First-principles data

amorphous InGaZnO4 of low density (4.75 g/cm³), O atom (bonded to 2 In and 1 Ga; 3.21 Å from the defect) at interstitial H (charge +1; as a hydroxyl; nearest metals Ga at 2.5 Å, In at 2.8 Å, In at 2.9 Å, In at 3.0 Å and In at 3.0 Å) | LAK on r²SCAN geometries (remark: such values missed their lab check; a learned potential made the glass; includes a lasting rearrangement of the glass) | quadrupole coupling C_Q of ¹⁷O: 2.92 MHz